## CaBi₂S₄ [Cmcm]
DFT (PBEsol) results
remark: doubtful
orientationally averaged effective hole mass (harmonic average): 0.571 mₑ